First-principles data

| formula | case | theory | r(B–O_leaving) [angstrom] |
|---|---|---|---|
| the second intermediate in the aqueous cleavage of the B-O bond of B(OH)2-OSi(OH)3 (a cluster model of borosilicate glass) by acid hydrolysis with H3O⁺ | 4 further explicit waters, etchant at 1 mol/L, associative path; at this point: adduct | B3LYP-D4/C-PCM | 1.562 |